First-principles data

In2GaSe3 [Immm] | PBEsol | density of electronic states g(E) within roughly 0.2 eV on either side of the Fermi level 0.352 states/eV per atom
TaAs2 [I4/mmm], on the lattice of WAs2 | r²SCAN+rVV10 (remark: doubtful: it relaxed to a cell whose proportions differ from the given one's by over 8%) | density of electronic states g(E) within roughly 0.2 eV on either side of the Fermi level 0.728 states/eV per atom | average Fermi velocity 4.694 10⁵ m/s
CrFeB8 [P2/m], (001) in-plane biaxial strain of +2.4% | PBE (remark: doubtful: the average over energy may be far from the value at the Fermi level itself, and can even change the other way) | density of electronic states g(E) within roughly 0.2 eV on either side of the Fermi level 0.179 states/eV per atom
Ba2TiVS6 [P-3m1], under uniaxial strain of +1.5% in the [11-20] direction | SCAN (remark: doubtful) | density of electronic states g(E) within roughly 0.2 eV on either side of the Fermi level 0.205 states/eV per atom
CoPt [P6_3/mmc] | LDA | density of electronic states g(E) within roughly 0.2 eV on either side of the Fermi level 1.019 states/eV per atom | average Fermi velocity 3.618 10⁵ m/s | spin polarization near the Fermi level -61.75 % | largest atomic spin magnetic moment 1.825 Bohr magnetons [lab value: CoPt (CuAuI type, P4/mmm): ordered moment 1.6 μB (for Co, ordered)]
B20 manganese monosilicide, under uniaxial strain of -1.6% in the [111] direction | LDA (remark: doubtful) | density of electronic states g(E) within roughly 0.2 eV on either side of the Fermi level 0.976 states/eV per atom
PbOS [P4/nmm] | LDA | density of electronic states g(E) within roughly 0.2 eV on either side of the Fermi level 0.731 states/eV per atom
MnFe2Ni [C2/m], +2% biaxial strain in the (001) plane | PBEsol (remark: doubtful) | density of electronic states g(E) within roughly 0.2 eV on either side of the Fermi level 1.464 states/eV per atom | average Fermi velocity 2.381 10⁵ m/s | spin polarization near the Fermi level -10.96 % | largest atomic spin magnetic moment 1.665 Bohr magnetons | E_strain 6.625 meV per atom | average in-plane normal stress (+ tensile, − compressive) 5.077 GPa
ZrSnS2Se2 [Pm] | PBE+D3(BJ) | density of electronic states g(E) within roughly 0.2 eV on either side of the Fermi level 0.170 states/eV per atom
CrNb3N4 [R-3m] | PW91 | density of electronic states g(E) within roughly 0.2 eV on either side of the Fermi level 0.492 states/eV per atom | spin polarization near the Fermi level 1.12 % | largest atomic spin magnetic moment 2.210 Bohr magnetons
HfZr2N3 [I4/mmm], keeping the HfTi2N3 lattice | PBE | density of electronic states g(E) within roughly 0.2 eV on either side of the Fermi level 0.273 states/eV per atom
LaCd4 [I4/mmm] | r2SCAN | density of electronic states g(E) within roughly 0.2 eV on either side of the Fermi level 0.706 states/eV per atom
Mn2CoNi [P2/m] | RPBE | density of electronic states g(E) within roughly 0.2 eV on either side of the Fermi level 1.591 states/eV per atom | average Fermi velocity 2.545 10⁵ m/s
PdAu3 [Pm-3m], keeping the NiAu3 lattice | PBEsol | density of electronic states g(E) within roughly 0.2 eV on either side of the Fermi level 0.324 states/eV per atom
K2CuGaCl6 [Fm-3m] | PBE (remark: doubtful) | density of electronic states g(E) within roughly 0.2 eV on either side of the Fermi level 0.084 states/eV per atom
Li4CuFeO4 [P2/m] | PBE | density of electronic states g(E) within roughly 0.2 eV on either side of the Fermi level 0.213 states/eV per atom | spin polarization near the Fermi level -98.83 %
Li4CuF5 [I4/mmm] | optB88-vdW | density of electronic states g(E) within roughly 0.2 eV on either side of the Fermi level 0.070 states/eV per atom
Co4HfZrSi4 [C2/m], under uniaxial strain of +2% in the [100] direction | PBEsol | density of electronic states g(E) within roughly 0.2 eV on either side of the Fermi level 0.505 states/eV per atom | E_strain 4.510 meV per atom | longitudinal stress in uniaxial tension (+) or compression (−) 5.607 GPa
SnCdSSe [Pm] | optB88-vdW | density of electronic states g(E) within roughly 0.2 eV on either side of the Fermi level 0.077 states/eV per atom
TaNbWC3 [P3m1], (0001) in-plane biaxial strain of -0.5% | PBE | density of electronic states g(E) within roughly 0.2 eV on either side of the Fermi level 0.411 states/eV per atom | E_strain 1.011 meV per atom | average in-plane normal stress (+ tensile, − compressive) -2.854 GPa
Fe2AgCo [Cmmm] | PBE | density of electronic states g(E) within roughly 0.2 eV on either side of the Fermi level 0.538 states/eV per atom | spin polarization near the Fermi level -45.18 % | largest atomic spin magnetic moment 2.755 Bohr magnetons
CoNi6Al [P4/mmm] | PBE | density of electronic states g(E) within roughly 0.2 eV on either side of the Fermi level 1.168 states/eV per atom | spin polarization near the Fermi level -62.88 % | largest atomic spin magnetic moment 1.833 Bohr magnetons
TiSTe, sheet, +1% uniaxial strain along a shortest lattice vector | r²SCAN+SOC (remark: doubtful) | density of electronic states g(E) within roughly 0.2 eV on either side of the Fermi level 0.265 states/eV per atom
CsCl-type HfRu, (110) in-plane biaxial strain of -3% | PBEsol | density of electronic states g(E) within roughly 0.2 eV on either side of the Fermi level 0.233 states/eV per atom | E_strain 36.73 meV per atom | average in-plane normal stress (+ tensile, − compressive) -12.59 GPa
ZrTaB2 [P4/mmm] | r2SCAN | density of electronic states g(E) within roughly 0.2 eV on either side of the Fermi level 0.303 states/eV per atom | average Fermi velocity 8.144 10⁵ m/s
HfWN2 [P-6m2] | LAK | density of electronic states g(E) within roughly 0.2 eV on either side of the Fermi level 0.184 states/eV per atom | average Fermi velocity 2.774 10⁵ m/s
Cu6AlGe [Pmm2], (100) in-plane biaxial strain of -2% | PBE+D3 | density of electronic states g(E) within roughly 0.2 eV on either side of the Fermi level 0.265 states/eV per atom
MnFePb4 [I422] | PBEsol | density of electronic states g(E) within roughly 0.2 eV on either side of the Fermi level 0.746 states/eV per atom | spin polarization near the Fermi level -31.61 % | largest atomic spin magnetic moment 3.233 Bohr magnetons
TaCo2 [I4/mmm], 9 GPa | r2SCAN | density of electronic states g(E) within roughly 0.2 eV on either side of the Fermi level 0.572 states/eV per atom | average Fermi velocity 3.214 10⁵ m/s | spin polarization near the Fermi level -36.82 % | largest atomic spin magnetic moment 1.546 Bohr magnetons
LiNbSO [Pmm2] | PBEsol | density of electronic states g(E) within roughly 0.2 eV on either side of the Fermi level 0.312 states/eV per atom | average Fermi velocity 2.954 10⁵ m/s
Bi2TiAlO6 [Amm2] | PBE | density of electronic states g(E) within roughly 0.2 eV on either side of the Fermi level 0.366 states/eV per atom | spin polarization near the Fermi level 41.48 % | largest atomic spin magnetic moment 0.314 Bohr magnetons
MoVN2 [P4/mmm] | r2SCAN (remark: doubtful) | density of electronic states g(E) within roughly 0.2 eV on either side of the Fermi level 0.725 states/eV per atom